DFT results

## O–P bond cleavage in adsorbed PO on Ru(0001), leaving O* and P*
RPBE//rev-vdW-DF2 results
remark: not checked against measurements
energy of reaction with all species adsorbed separately: -0.45 eV

## the reaction CH3NCH* + O* → CH3NC* + OH* on Mo(321)
RPBE//rev-vdW-DF2 results
remark: not checked against measurements
energy of reaction with all species adsorbed separately: 0.23 eV